Computed values

Crystal & Theory & Remark & Result \\
\hline
Ni2P/GaN(10-10) stack & r2SCAN with HSE06 band edges & this method failed its lab check & electron Schottky barrier 1.21 eV; hole Schottky barrier 1.94 eV \\
RuAl(110)/monolayer SnS2 & r2SCAN+rVV10 with HSE06 band edges & the sheet didn't stay whole; this method failed a lab check: a barrier's change between two contacts, against spectra & electron Schottky barrier 0.735 eV; hole Schottky barrier 1.728 eV \\
amorphous Ba0.8Ge0.2O1.2–GaSb interface & r2SCAN with hybrid band edges & a learned potential made the glass; this method failed its lab check & electron injection barrier 1.635 eV; hole injection barrier 2.52 eV \\
Ni2Si on Ge(110) & r2SCAN with HSE06 band edges & - & electron Schottky barrier 0.55 eV; hole Schottky barrier 0.10 eV \\
CaAl2/ZnO(000-1) stack & r2SCAN with HSE06 band edges & this method failed its lab check & electron Schottky barrier -0.05 eV; hole Schottky barrier 2.55 eV \\
chalcopyrite AgInTe2(001) contacted by tetragonal TiAl(110) & r2SCAN+rVV10 with HSE06 band edges & this method failed a lab check: a barrier's change between two metals on one substrate & electron Schottky barrier 0.40 eV; hole Schottky barrier 0.39 eV \\
Cr3Ga/ZnTe(001) stack & r2SCAN with HSE06 band edges & this method failed its lab check & electron Schottky barrier 1.28 eV; hole Schottky barrier 0.68 eV \\
Bi(01-12)/monolayer MoTe2 & r2SCAN+rVV10 with HSE06 band edges & this method failed a lab check: a barrier's change between two contacts, against spectra & electron Schottky barrier 0.489 eV; hole Schottky barrier 0.887 eV \\